Simulation summary

Within DFT-r2SCAN, intermetallic ZrTiGa6 (space group P4/mmm) is found to have a formation energy of -0.40 eV/atom.

Within DFT-r2SCAN, intermetallic LaYAuZn (space group P4mm) is found to have a net spin moment (with spin-orbit coupling) of 0.20 μB per formula unit.